When the bond scission of adsorbed MoCl4 that gives MoCl3* and Cl* on molybdenum (111) is calculated with RPBE//rev-vdW-DF2 (remark: this method puts whole depositions too far uphill), the ΔE of reaction with adsorbates at infinite separation is -2.28 eV.
When the carbon-depositing step CCCCC* → CCCC* + C* on the (10-15) face of ruthenium is calculated with r2SCAN+rVV10//rev-vdW-DF2 (remark: not checked against measurements), the ΔE of reaction with adsorbates at infinite separation is -0.69 eV.